DFT results

With optB88-vdW, we obtain for the (1 0 0) CaPd4In2 surface in P4_2/mnm, no. 136 (7.8 Å slab) (remark: doubtful: it includes the strain energy of another functional's geometry) an E_surf of 1.23 J/m2.

Calculations on Se_O in Cs2IrOCl5 in Cmcm, no. 63 (1 out of 4) with GW (G0W0 from r²SCAN) yield a calculated largest spacing between adjacent energy levels near the Fermi level of 2.693 eV and a calculated electronic gap between occupied and empty levels of 2.693 eV.